{"compound": "HfTa4W", "space_group": "C2/m", "method": "r²SCAN", "mean Bader charge (Hf) [e]": 0.88, "mean Bader charge (Ta) [e]": 0.01, "mean Bader charge (W) [e]": -0.92}
{"compound": "GaAuRh₂", "space_group": "No. 123", "method": "r²SCAN", "mean Bader charge (Rh) [e]": -0.27, "mean Bader charge (Au) [e]": -0.18, "mean Bader charge (Ga) [e]": 0.71}
{"compound": "ZnRh₃Ca₂As₄", "space_group": "No. 115", "method": "r²SCAN", "mean Bader charge (Ca) [e]": 1.43, "mean Bader charge (Rh) [e]": -0.54, "mean Bader charge (Zn) [e]": 0.44, "mean Bader charge (As) [e]": -0.42}
{"compound": "Mn₄MoV", "space_group": "No. 5", "method": "r²SCAN", "mean Bader charge (V) [e]": 0.88, "mean Bader charge (Mo) [e]": -0.07, "mean Bader charge (Mn) [e]": -0.20}
{"compound": "FrSbO3", "space_group": "R-3", "method": "r2SCAN+rVV10", "mean Bader charge (Fr) [e]": 0.87, "mean Bader charge (Sb) [e]": 3.02, "mean Bader charge (O) [e]": -1.30}
{"compound": "MgSb2F12", "space_group": "P-1", "method": "r2SCAN+rVV10", "mean Bader charge (Mg) [e]": 1.81, "mean Bader charge (Sb) [e]": 3.41, "mean Bader charge (F) [e]": -0.72}
{"compound": "Bi₃Tl₄SbSe₈", "space_group": "No. 166", "method": "r2SCAN+rVV10", "mean Bader charge (Tl) [e]": 0.55, "mean Bader charge (Bi) [e]": 1.14, "mean Bader charge (Sb) [e]": 1.02, "mean Bader charge (Se) [e]": -0.83}
{"compound": "Sn₂Pd₆Sr₃", "space_group": "No. 229", "method": "r²SCAN", "mean Bader charge (Sr) [e]": 1.32, "mean Bader charge (Pd) [e]": -0.67, "mean Bader charge (Sn) [e]": 0.05}
{"compound": "Ag₂NaCl₄", "space_group": "No. 74", "method": "r2SCAN+rVV10", "mean Bader charge (Na) [e]": 0.87, "mean Bader charge (Ag) [e]": 0.74, "mean Bader charge (Cl) [e]": -0.59}
{"compound": "SnCoCaO₄", "space_group": "No. 74", "method": "r2SCAN+U", "mean Bader charge (Ca) [e]": 1.58, "mean Bader charge (Co) [e]": 1.38, "mean Bader charge (Sn) [e]": 2.51, "mean Bader charge (O) [e]": -1.37}
{"compound": "La₄SiAs₂S", "space_group": "No. 10", "method": "r2SCAN+rVV10", "mean Bader charge (La) [e]": 1.63, "mean Bader charge (Si) [e]": -1.74, "mean Bader charge (As) [e]": -1.67, "mean Bader charge (S) [e]": -1.43}
{"compound": "RaSbO₂At", "space_group": "No. 63", "method": "r2SCAN+rVV10", "mean Bader charge (Ra) [e]": 1.58, "mean Bader charge (Sb) [e]": 1.84, "mean Bader charge (O) [e]": -1.35, "mean Bader charge (At) [e]": -0.72}
{"compound": "Ga₂Dy", "space_group": "No. 191", "method": "r²SCAN", "mean Bader charge (Dy) [e]": 1.54, "mean Bader charge (Ga) [e]": -0.77}
{"compound": "HgCl2", "space_group": "Pnma", "method": "r2SCAN+rVV10", "mean Bader charge (Hg) [e]": 0.89, "mean Bader charge (Cl) [e]": -0.45}
{"compound": "CePbLiBr₆", "space_group": "No. 163", "method": "r2SCAN+U", "mean Bader charge (Li) [e]": 0.92, "mean Bader charge (Pb) [e]": 1.26, "mean Bader charge (Ce) [e]": 2.00, "mean Bader charge (Br) [e]": -0.70}
{"compound": "Ti₂Er₂O₅S₂", "space_group": "No. 139", "method": "r²SCAN", "mean Bader charge (Er) [e]": 2.08, "mean Bader charge (Ti) [e]": 2.33, "mean Bader charge (O) [e]": -1.25, "mean Bader charge (S) [e]": -1.29}
{"compound": "α′-CoFe", "method": "r²SCAN", "mean Bader charge (Fe) [e]": 0.27, "mean Bader charge (Co) [e]": -0.27}
{"compound": "BaCsPO₄", "space_group": "No. 11", "method": "r²SCAN", "mean Bader charge (Cs) [e]": 0.89, "mean Bader charge (Ba) [e]": 1.64, "mean Bader charge (P) [e]": 3.83, "mean Bader charge (O) [e]": -1.59}
{"compound": "CsAlSe₂O₈", "space_group": "No. 147", "method": "r²SCAN", "mean Bader charge (Cs) [e]": 0.92, "mean Bader charge (Al) [e]": 2.62, "mean Bader charge (Se) [e]": 3.05, "mean Bader charge (O) [e]": -1.20}
{"compound": "CaPbB₂O₆", "space_group": "No. 148", "method": "r²SCAN", "mean Bader charge (Ca) [e]": 1.66, "mean Bader charge (Pb) [e]": 2.25, "mean Bader charge (B) [e]": 2.41, "mean Bader charge (O) [e]": -1.46}
{"compound": "C₁₀H₉Cl₄N₃Pt", "space_group": "No. 11", "method": "r2SCAN+rVV10", "mean Bader charge (Pt) [e]": 1.19, "mean Bader charge (C) [e]": 0.30, "mean Bader charge (N) [e]": -1.27, "mean Bader charge (H) [e]": 0.16, "mean Bader charge (Cl) [e]": -0.45}
{"compound": "Zn₈Pt₂Rh", "space_group": "No. 71", "method": "r²SCAN", "mean Bader charge (Rh) [e]": -0.74, "mean Bader charge (Pt) [e]": -1.14, "mean Bader charge (Zn) [e]": 0.38}
{"compound": "LaFeCoGe2", "space_group": "I-4m2", "method": "r²SCAN", "mean Bader charge (La) [e]": 1.52, "mean Bader charge (Fe) [e]": 0.15, "mean Bader charge (Co) [e]": -0.15, "mean Bader charge (Ge) [e]": -0.76}
{"compound": "SnBi₃Cs₃S₈", "space_group": "No. 166", "method": "r2SCAN+rVV10", "mean Bader charge (Cs) [e]": 0.81, "mean Bader charge (Bi) [e]": 1.38, "mean Bader charge (Sn) [e]": 1.70, "mean Bader charge (S) [e]": -1.03}
{"compound": "Ni2IrZn6", "space_group": "P-3m1", "method": "r²SCAN", "mean Bader charge (Ni) [e]": -0.17, "mean Bader charge (Ir) [e]": -0.99, "mean Bader charge (Zn) [e]": 0.22}
{"compound": "Ta₄Ti₃Ba₂O₁₈", "space_group": "No. 14", "method": "r²SCAN", "mean Bader charge (Ba) [e]": 1.69, "mean Bader charge (Ti) [e]": 2.35, "mean Bader charge (Ta) [e]": 3.01, "mean Bader charge (O) [e]": -1.25}
{"compound": "Hf2Pd9Ga", "space_group": "P4/mmm", "method": "r²SCAN", "mean Bader charge (Hf) [e]": 1.85, "mean Bader charge (Pd) [e]": -0.48, "mean Bader charge (Ga) [e]": 0.65}
{"compound": "Ir₂Nb₃Ti₃", "space_group": "No. 155", "method": "r²SCAN", "mean Bader charge (Ti) [e]": 1.18, "mean Bader charge (Nb) [e]": 0.50, "mean Bader charge (Ir) [e]": -2.52}
{"compound": "Zn₃AuPt₂", "space_group": "No. 123", "method": "r²SCAN", "mean Bader charge (Pt) [e]": -0.70, "mean Bader charge (Au) [e]": -0.51, "mean Bader charge (Zn) [e]": 0.64}
{"compound": "tetragonal scheelite VBiO₄", "method": "r²SCAN", "mean Bader charge (Bi) [e]": 2.13, "mean Bader charge (V) [e]": 2.28, "mean Bader charge (O) [e]": -1.10}
{"compound": "KN₅", "space_group": "No. 62", "method": "r²SCAN", "mean Bader charge (K) [e]": 0.89, "mean Bader charge (N) [e]": -0.18}
{"compound": "CuYCa₂", "space_group": "No. 99", "method": "r²SCAN", "mean Bader charge (Ca) [e]": 0.96, "mean Bader charge (Y) [e]": 0.14, "mean Bader charge (Cu) [e]": -2.06}